Formula; Space group; Case; Method; Remark; Result
Sc3AuIn2; P4/mmm; -; HSE06; doubtful: it relaxed to a cell whose proportions differ from the given one's by over 8%; "elastic constant C33 98.24 GPa; elastic constant C44 55.96 GPa; Poisson's ratio (Hill) 0.301; isotropic aggregate VP 4.250 km s⁻¹; polycrystalline shear wave velocity 2.267 km s⁻¹; elastic-constant Debye temperature TD 270.6 K"
AlBGa3P5; R3m; uniaxial strain ε = -0.75% along [11-20]; HSE06; -; lowest zone-centre optic mode frequency (negative when imaginary) 64.67 cm-1
Ba2O6TaTl; Fm-3m; -; HSE06; -; calculated VBM–CBM gap 3.95 eV
PbSn2Te2Se; C2; -; PET-OMat-S (machine-learned potential); -; enthalpy of formation -0.37 eV per atom